Simulation summary

Formula; Case; Theory; Remark; Result
Si(111), with one H on each top Si atom; etch step (*Si)3SiH + H2O(g) → (*Si)3Si(OH) + H2(g) (H2O replacing H), 1.15 nm² cell; ωB97M-V//r²SCAN+rVV10; not checked against measurements; "reactant adsorption energy before reaction (negative means binding) -0.11 eV; ΔE_rxn (separated reactants → separated products) -0.54 eV; reaction energy with products still adsorbed, relative to the separated reactants -0.58 eV; reaction energy of the product desorption step 0.05 eV"
α-cristobalite SiO2(101) with 4.9 Si-H per nm²; etch step (*O)3SiH + HCl(g) → (*O)2SiHCl + *OH (HCl breaking the Si-O back bond), 1.63 nm² supercell; r²SCAN+rVV10; not checked against measurements; "E_ads of the reactant (negative if bound) -0.27 eV; relative energy of the product (separated reactants = 0) 0.67 eV; energy change on forming the product from the separated reactants at the most favourable site identified 0.11 eV"